YAg(SeO4)2 in R-3 by DFT (r2SCAN) => energy separation ΔE to the next valence band 0.00 eV
K2PbThS4 in P2/m by r²SCAN+rVV10 => conduction-band effective mass along b 0.66 mₑ, me* (2° from [101]) 0.76 mₑ, me* (4° from [10−1]) 6.6 mₑ
Tl3Bi2Cl6F3 in P321 by r²SCAN+rVV10 => Tl 6s orbital occupancy per atom 2.0, mean energy of the filled thallium 6s states measured from the valence band edge -2.97 eV, Tl 6p orbital occupancy per atom 0.5, mean energy of the filled thallium 6p states measured from the valence band edge -2.22 eV, Bi 6s orbital occupancy per atom 1.9, mean energy of the filled bismuth 6s states measured from the valence band edge -8.35 eV
Co4Pd2Pt in Cmmm by DFT (r2SCAN) => magnitude of the Co spin magnetic moment with spin-orbit coupling 2.07 μB, magnitude of the Pd spin magnetic moment with spin-orbit coupling 0.26 μB, magnitude of the Pt spin magnetic moment with spin-orbit coupling 0.32 μB, total spin magnetization with SOC 8.61 μB per formula unit